Calculated properties

[rev-vdW-DF2] cyclo[CH2CH2CH2CH2CH] adsorbed on Mo(111): d_min(C–Mo), adsorbate C to surface Mo = 2.26 angstrom, d_min(H–Mo), adsorbate H to surface Mo = 2.03 angstrom, longest C-C bond length in the adsorbate = 1.54 angstrom, d(C–H) in the adsorbate = 1.17 angstrom